| crystal | symmetry | method | result |
|---|---|---|---|
| Nd3Cu3Sb4 (neodymium copper antimonide) | No. 220 | r²SCAN | Nd 5d orbital occupancy per atom 2.3; occupied Nd 5d band centre relative to the VBM -2.62 eV; Cu 3d orbital occupancy per atom 9.7; occupied Cu 3d band centre relative to the VBM -3.36 eV; Sb 5s orbital occupancy per atom 1.6; occupied Sb 5s band centre relative to the VBM -9.41 eV |
| Yb2O2Se | No. 164 | r²SCAN | Yb 5d orbital occupancy per atom 1.3; occupied Yb 5d band center relative to the Fermi level -3.41 eV; Yb 4f orbital occupancy per atom 13.2; occupied Yb 4f band center relative to the Fermi level -1.84 eV; O 2p orbital occupancy per atom 4.9; occupied O 2p band center relative to the Fermi level -3.34 eV |
| LaNb2Co9 | R-3m | r²SCAN | La 5d orbital occupancy per atom 2.8; occupied La 5d band center relative to the Fermi level -2.98 eV; La 4f orbital occupancy per atom 0.3; occupied La 4f band center relative to the Fermi level -2.08 eV; Nb 4d orbital occupancy per atom 4.4; occupied Nb 4d band center relative to the Fermi level -2.32 eV |
| KPuO11N3 | No. 15 | r2SCAN+U | K 3p orbital occupancy per atom 6.0; occupied K 3p band centre relative to the VBM -10.69 eV; Pu 6d orbital occupancy per atom 1.5; occupied Pu 6d band centre relative to the VBM -3.89 eV; Pu 5f orbital occupancy per atom 4.9; occupied Pu 5f band centre relative to the VBM -1.53 eV |